DFT results

crystal & symmetry & system & functional & V/N [Å³ per atom] \\
\hline
La3Y2LuSe3S3 & Cm, monoclinic & - & PET-MAD-S 1.6 (machine-learned potential) & 24.5 \\
Sr3CaSn2O8 & Pm, monoclinic & - & DFT (r2SCAN) & 14.4 \\
K2AuBr2Cl2 & Cmmm, orthorhombic & -1.5% biaxial strain in the (001) plane & hybrid DFT (HSE06) & 32.2 \\
K2SrSnS4 & I-42m, tetragonal & -1.5% biaxial strain in the (001) plane & DFT (r2SCAN) & 26.4 \\
Mg2ZnTe3 & P-3m1, trigonal & - & AM05 & 25.0 \\
Ca4N2ClI & R-3m, rhombohedral & -2.4% biaxial strain in the (11-20) plane & r2SCAN+D4 & 19.9 \\
silver tungsten sulfide & I-42m, tetragonal & +3% uniaxial strain along [100] & DFT (LDA) & 21.8 \\
InAl3P3As & Pmm2 & - & r2SCAN+D3(BJ) & 22.0 \\